Computed values

formula	system	theory	remark	result
gaseous bis(benzene)molybdenum (Mo(C6H6)2)	C atom (bonded to H, 2 C and Mo; one of 12 alike), isolated gas-phase molecule	PBEsol ΔSCF on r2SCAN+rVV10 geometries	its lab check passed, but lacked some of these elements	C 1s BE (vs. E_vac, one-point calibration to experiment) 290.08 eV; ΔE_B(C 1s) relative to C bound to 4 H in CH4(g) -0.76 eV
sulfur vacancy near the interface between hexagonal BN and monolayer MoS2	monolayer MoS2 side of interface 2, 1.5 Å in, site with 3 Mo neighbours	HISS	one site in one model; one charge is only metastable; not converged with the cell's size; a broken-symmetry spin state; the same calculation in HSE06 missed its lab check	(-1/-2) charge transition level above the VBM of monolayer MoS2 2.16 eV